{"compound": "amorphous SiO2 with 4.1 Si-CH3 per nm²", "system": "etch step (*O)3Si(CH3) + HF(g) → (*O)3SiF + CH4(g) (HF replacing CH3), at the Si that starts bonded to O at 1.61, O at 1.64, O at 1.66 and C at 1.84 Å, whose 1.84 Å bond breaks, 1.45 nm² cell", "method": "transition-state theory on rev-vdW-DF2//r2SCAN+rVV10", "remark": "r2SCAN+rVV10 missed its lab check on barriers; may include the release of crowding strain; one patch of a glass that a learned potential made; one site of one small amorphous model", "log₁₀ of the barrier-crossing rate (s⁻¹ per free site) from the gas phase at 25 °C and 1 Torr": -22.9, "log₁₀ of the barrier-crossing rate (s⁻¹ per free site) from the gas phase at 250 °C and 1 Torr": -12.1, "log₁₀ of the barrier-crossing rate (s⁻¹ per free site) from the gas phase at 600 °C and 1 Torr": -6.2, "log base 10 of the per-second reaction rate constant of the adsorbed species at 25 °C": -20.0, "log base 10 of the per-second reaction rate constant of the adsorbed species at 250 °C": -6.5, "log base 10 of the per-second reaction rate constant of the adsorbed species at 600 °C": 0.7}
{"compound": "adsorbate-free Si(100)-p(2×2) with tilted Si–Si dimers", "system": "etch step CH2F2(g) → CH2F (on 1 Si) + F (on 1 Si) (CH2F2 breaking its C-F bond), simulation cell of 1.18 nm²", "method": "transition-state theory on r2SCAN+rVV10", "remark": "not checked against measurements", "log₁₀ of the barrier-crossing rate (s⁻¹ per free site) from the gas phase at 25 °C and 1 Torr": 3.3, "log₁₀ of the barrier-crossing rate (s⁻¹ per free site) from the gas phase at 250 °C and 1 Torr": 2.8, "log₁₀ of the barrier-crossing rate (s⁻¹ per free site) from the gas phase at 600 °C and 1 Torr": 2.8, "log base 10 of the per-second reaction rate constant of the adsorbed species at 25 °C": 9.7, "log base 10 of the per-second reaction rate constant of the adsorbed species at 250 °C": 10.8, "log base 10 of the per-second reaction rate constant of the adsorbed species at 600 °C": 11.5}